DFT results

When NTi6 (space group P-31m) is calculated with r2SCAN, the degree of elongation of the equilibrium particle shape is 1.21, the flatness of the Wulff polyhedron is 1, the Wulff area ratio A_{hkl}/A_total for the dominant form is 38 %, the surface energy weighted by Wulff facet area fractions is 2.162 J/m², the formation energy ΔEf for a 5 nm crystallite is -0.341 eV per atom and the particle sphericity from the Wulff construction is 0.95.
When GaSc4Te3 (space group P2/c) is calculated with r2SCAN, the degree of elongation of the equilibrium particle shape is 1.03, the flatness of the Wulff polyhedron is 1.039, the Wulff area ratio A_{hkl}/A_total for the dominant form is 55 %, the surface energy weighted by Wulff facet area fractions is 0.57 J/m², the formation energy ΔEf for a 5 nm crystallite is -1.043 eV per atom and the particle sphericity from the Wulff construction is 0.84.
We ran r2SCAN on Co2TaGa (space group Fm-3m) and found that its degree of elongation of the equilibrium particle shape is 1, its flatness of the Wulff polyhedron is 1, its surface energy weighted by Wulff facet area fractions is 2.687 J/m², its formation energy ΔEf for a 5 nm crystallite is -0.095 eV per atom and its particle sphericity from the Wulff construction is 0.95.
We ran r2SCAN on Ir2PY (space group I41/amd) and found that its degree of elongation of the equilibrium particle shape is 1.12, its flatness of the Wulff polyhedron is 1, its surface energy weighted by Wulff facet area fractions is 1.49 J/m², its formation energy ΔEf for a 5 nm crystallite is -0.892 eV per atom and its particle sphericity from the Wulff construction is 0.93.
We ran r2SCAN+rVV10 on stannite Ag2CdS4Sn and found that its degree of elongation of the equilibrium particle shape is 1, its flatness of the Wulff polyhedron is 1.41, its Wulff area ratio A_{hkl}/A_total for the dominant form is 29 %, its surface energy weighted by Wulff facet area fractions is 0.55 J/m², its formation energy ΔEf for a 5 nm crystallite is -0.326 eV per atom and its particle sphericity from the Wulff construction is 0.93.
When CaY (space group R-3m) is calculated with r2SCAN+rVV10, the degree of elongation of the equilibrium particle shape is 1, the flatness of the Wulff polyhedron is 1.16, the Wulff area ratio A_{hkl}/A_total for the dominant form is 36 %, the surface energy weighted by Wulff facet area fractions is 0.757 J/m², the formation energy ΔEf for a 5 nm crystallite is 0.273 eV per atom and the particle sphericity from the Wulff construction is 0.93.
We ran r2SCAN on Ir2NbTi3 (space group Cmmm) and found that its degree of elongation of the equilibrium particle shape is 1.03, its flatness of the Wulff polyhedron is 1.01, its surface energy weighted by Wulff facet area fractions is 2.45 J/m², its formation energy ΔEf for a 5 nm crystallite is -0.442 eV per atom and its particle sphericity from the Wulff construction is 0.95.
We ran r2SCAN+U on β-NiO4U and found that its degree of elongation of the equilibrium particle shape is 1.09, its flatness of the Wulff polyhedron is 1.344, its Wulff area ratio A_{hkl}/A_total for the dominant form is 39 %, its surface energy weighted by Wulff facet area fractions is 0.87 J/m², its formation energy ΔEf for a 5 nm crystallite is -2.569 eV per atom and its particle sphericity from the Wulff construction is 0.91.